formula & symmetry & system & theory & isotropic hyperfine parameter A_iso of ¹⁴N [MHz] & ¹⁴N anisotropic hyperfine constant b (A∥ = a + 2b) [MHz] & CQ(¹⁴N) [MHz] & spin density integrated over the atom's Voronoi cell [electrons] \\
\hline
wurtzite AlN & P63mc & Hf on Al's site next to a vacancy of N, charge 0, spin 1, about Cs symmetry, nucleus: N with 4 Al at 1.87 to 1.91 Å, 3.57 Å from the atom with the most spin, mean of 2 alike & PBEsol on HSE06 geometries & 9.47 & 1.27 & -0.17 & 0.059 \\